HSE06 with spin-orbit coupling gives Bi<sub>4</sub>Te<sub>5</sub>S (#8) a calculated band gap of 0.00 eV.
the study of a defect (r2SCAN, against HSE06's band edges) predicts that interstitial Al in MgB7 (Imma) has a defect's formation energy in mid-gap, under the growth that favours it of 2.53 eV and an interstitial's formation energy in mid-gap, from its element of 2.43 eV.
DD-RSH-CAM gives MgAl2SiN4 (Pmn21) a calculated excess of the least direct gap over the band gap by DD-RSH-CAM of 0.14 eV.
band alignment (HSE06, as a correction to r2SCAN+U+rVV10) gives a (100) slab of Ca<sub>2</sub>Ni<sub>3</sub>O<sub>8</sub> (#12) (remark: about 3.5 eV less on a face of like energy; a learned potential puts a cut that couldn't be used 0.40 J/m² lower) a barrier for electrons from InP by HSE06 at the most stable face of 2.81 eV.
r2SCAN predicts that Ba<sub>2</sub>Ni<sub>6</sub>As<sub>5</sub> (#139) has a formation energy of -0.62 eV/atom.
r2SCAN gives interstitial N in FeNi7 (Fm-3m) a binding energy of one added N atom of -1.06 eV, a volume that one added N atom takes up of 7.6 Å³ and a change of the cell's net moment with one N atom added of -0.87 μB.
r2SCAN+rVV10 predicts that BaZnSbF (#129) has a formation energy of -2.03 eV/atom.
G0W0@r2SCAN (with r2SCAN's spin-orbit coupling added) gives yttrium thiophosphate (YPS<sub>4</sub>) (#2) a calculated least direct gap by G0W0 with spin-orbit coupling of 3.69 eV and a calculated excess of the least direct gap over the band gap by G0W0 with spin-orbit coupling of 0.09 eV.